Calculated properties

amorphous InGaZnO₄ cooled from the melt at 270 K/ps, H atom (neighbours Zn at 1.65 Å (which has 4 O), In at 1.88 Å (5 O); nearest O at 2.69 and 2.76 Å) at interstitial H (charge -1; as H on metal; nearest metals Zn at 1.6 Å, In at 1.9 Å, Zn at 2.9 Å, In at 3.1 Å and Ga at 3.2 Å) by HSE06 on r2SCAN geometries (remark: such values missed their lab check, which had only other elements; a learned potential made the glass; usually not the lowest form at this charge) → ²H C_Q 0.086 MHz, quadrupole asymmetry parameter η 0.04